Within B2GP-PLYP-D3(BJ)//ωB97X-D3(BJ), the gas-phase dissociative electron attachment e⁻ + WCl5(NEt2) → WCl4(NEt2) + Cl⁻ (remark: not checked against measurements) is found to have a 0 K thermochemical limit for the reaction of -1.08 eV.